RuF adsorbed on Ru(0001) precovered with 3.9 O per nm², 1.02 nm² cell by rev-vdW-DF2 => shortest Ru(adsorbate)–Ru(surface) bond length 2.39 Å, internal Ru-F bond length of the adsorbate 1.87 Å